DFT results

wurtzite AlN [P63mc], O on N's site next to Zr on Al's site, charge -2, C1 symmetry, atom: the defect's O, with 3 Al and 1 Zr as neighbours
functional: r2SCAN
on-site force constant along the stiffest axis (all other atoms fixed): 27.5 eV/Å²
intermediate principal value of the onsite force-constant tensor Φii (all other atoms clamped): 21.8 eV/Å²
on-site force constant along the softest direction (all other atoms fixed): 9.38 eV/Å²

4H-silicon carbide [P6_3mc, #186], Be on the Si site, 4H polytype, charge -2, C3v symmetry, atom: the defect's Be, with 4 C as neighbours
functional: r2SCAN
on-site force constant along the stiffest axis (all other atoms fixed): 10.4 eV/Å²
intermediate principal value of the onsite force-constant tensor Φii (all other atoms clamped): 10.3 eV/Å²
on-site force constant along the softest direction (all other atoms fixed): 10.0 eV/Å²

monoclinic hafnium oxide [P2_1/c, #14], complex of Si on the Hf site and Si on the Hf site, charge +1, C1 symmetry, atom: the defect's Si with the shorter distance to its nearest O, with 4 O as neighbours
functional: r2SCAN
on-site force constant along the stiffest axis (all other atoms fixed): 40.9 eV/Å²
intermediate principal value of the onsite force-constant tensor Φii (all other atoms clamped): 40.0 eV/Å²
on-site force constant along the softest direction (all other atoms fixed): 27.4 eV/Å²

BN (boron nitride) [F-43m, #216], complex of Be on the B site and an interstitial H atom, charge 0, Cs symmetry, atom: the defect's H, with 1 N and 1 Be as neighbours
functional: r2SCAN
on-site force constant along the stiffest axis (all other atoms fixed): 38.0 eV/Å²
intermediate principal value of the onsite force-constant tensor Φii (all other atoms clamped): 9.66 eV/Å²
on-site force constant along the softest direction (all other atoms fixed): 2.92 eV/Å²
decrease in harmonic zero-point energy on replacing hydrogen with deuterium: 99 meV

HfZrO4 (HZO) [Pc, #7], complex of Al on the Zr site and Si on the Hf site, polar orthorhombic phase, Hf and Zr in alternate (001) planes, charge -1, C1 symmetry, atom: the defect's Si, with 5 O as neighbours
functional: r2SCAN
on-site force constant along the stiffest axis (all other atoms fixed): 24.4 eV/Å²
intermediate principal value of the onsite force-constant tensor Φii (all other atoms clamped): 23.9 eV/Å²
on-site force constant along the softest direction (all other atoms fixed): 20.1 eV/Å²

diamond-cubic germanium [Fd-3m, #227], complex of an As substitutional and a P substitutional, at the measured lattice, charge 0, C3v symmetry, atom: the defect's P, with 3 Ge as neighbours
functional: r2SCAN
on-site force constant along the stiffest axis (all other atoms fixed): 14.0 eV/Å²
intermediate principal value of the onsite force-constant tensor Φii (all other atoms clamped): 14.0 eV/Å²
on-site force constant along the softest direction (all other atoms fixed): 1.62 eV/Å²

wurtzite gallium nitride [P6_3mc, #186], complex of F on the N site and a Ga vacancy, charge +1, Cs symmetry, atom: the defect's F, with 3 Ga as neighbours
functional: r2SCAN
remark: the ground state's spin is unsure
on-site force constant along the stiffest axis (all other atoms fixed): 6.22 eV/Å²
intermediate principal value of the onsite force-constant tensor Φii (all other atoms clamped): 5.58 eV/Å²
on-site force constant along the softest direction (all other atoms fixed): 3.75 eV/Å²